Simulation summary

With WC+SOC, we obtain for Hf6BSn2 (space group P-62m) a D(E) averaged from about 0.2 eV below to about 0.2 eV above EF of 0.519 states/eV per atom.
With DFT (LDA), we obtain for WPtS2Se2 (space group C2/m) a D(E) averaged from about 0.2 eV below to about 0.2 eV above EF of 0.453 states/eV per atom.